Task: estimate the r²SCAN result for Ru solute at the bcc Mo Σ3 (110) twist boundary (solute in place of Mo, solute density per area 4.75 nm⁻²).
Answer: closest Ru-Mo approach 2.65 Å, nearest-neighbour Ru–Ru spacing (minimum) 2.73 Å, Bader partial charge on the Ru solute -0.67 e and normal expansion relative to the clean grain boundary -0.10 Å